Q: What does DFT (r2SCAN) give for Ba2LaSbO6 (Fm-3m)?
A: The elastic constant (C11) is 256 GPa, the elastic constant (C12) is 68.2 GPa and the elastic constant (C44) is 39.7 GPa.